CoPt2Zn [P4/mmm], (111) surface
functional: RPBE
remark: on (111), next to Co and Pt
DFT-RPBE O2 dissociation barrier relative to the adsorbed molecule: 0.15 eV
O2 dissociation TS energy (RPBE): -0.67 eV

MgAu14Ga (101) [P4/mmm, tetragonal]
functional: RPBE
remark: on the MgAu7 side of (101), next to Au and Mg
DFT-RPBE O2 dissociation barrier relative to the adsorbed molecule: 0.50 eV
dissociative chemisorption energy of O2 with fragments on neighbouring sites at the RPBE level: -1.68 eV
O2 dissociation TS energy (RPBE): 0.15 eV

CsRbAg2PdTe3 [Cmce], (001) surface
functional: RPBE
remark: on (001), next to Rb and Te
DFT-RPBE O2 dissociation barrier relative to the adsorbed molecule: 0.82 eV
Ea(O2(g) dissociative adsorption, RPBE): 0.35 eV
dissociative chemisorption energy of O2 with fragments on neighbouring sites at the RPBE level: -2.17 eV
O2 dissociation TS energy (RPBE): 0.35 eV